Simulation summary

* Al (space group Fm-3m), substrate-free layer, 0.71 nm thick, parallel to the (110) plane, 5 ML, T = 300 K, I ∥ [1-10]: PBEsol on rescaled r2SCAN geometries (remark: not checked against measurements) ballistic Landauer conductance per width 12.3 G₀/nm, ballistic conductance per unit cross-sectional area 1.34 ×10¹⁵ S/m², ballistic conductance per unit area relative to bulk 0.921, electrical conductivity normalized to the bulk value for the same constant relaxation time 0.891